Simulation summary

Crystal	Symmetry	System	Theory	Remark	Energy relative to the C2/m order [meV/atom]
Cd2MgY2Zn2	P-1	P-1 order with 29% unlike pairs	PET-OMat-S (machine-learned potential)	-	14.41
Cu2O4SnZn	P1	-	r2SCAN	-	19.23
S4SnTe	P-1	P-1 order with 50% unlike pairs	rev-vdW-DF2	-	-5.698
CdMg2O4Zn	P1	P1 order	rev-vdW-DF2	doubtful: it includes the strain energy of another functional's geometry	1.964
BaSe3Y2	P-3m1	P3m1 order with 33% unlike pairs	TM	doubtful: it includes the strain energy of another functional's geometry	0.016
Ag2Au8GaIn	C2/m	Immm order	PET-MAD-S 1.6 (machine-learned potential)	-	0.396
GaNbO4	P1	P1 order with 62% unlike pairs	r2SCAN	-	73.54
Cd5S2Se2Te	P1	Cm order with 47% unlike pairs	HSEsol	doubtful: it includes the strain energy of another functional's geometry	0.430